Q: What does r2SCAN+rVV10 give for LaSnTaO$_6$ in P4/mmm?
A: The atomic volume is 14.1 Å3/atom.